With HSE06, we obtain for MgCoGe (space group P4/nmm) (+1.5% (001) biaxial strain) a V/N of 15.5 Å³ per atom. With r2SCANh, we obtain for MgLuNS (space group P4/mmm) (cell parameters taken from MgScNS) a calculated band gap of 1.47 eV. Calculations on KRbTe (space group F-43m) with RS-DDH yield a calculated band gap of 3.62 eV. Calculations on TaNbRu2 (space group Imma) with r2SCAN yield a heat of formation of -0.32 eV/atom.